{"formula": "L12 Pt₃Co", "xc": "HSE06", "remark": "doubtful: it includes the strain energy of another functional's geometry", "energy of formation [eV per atom]": -0.4}